First-principles data

Within r²SCAN, Ga3 Sn4 (C2/m) is found to have a perceptual lightness L* of 97, a colour parameter a* of 0.00, a b* value of 0.00 and a C* (CIELAB color) of 0.00.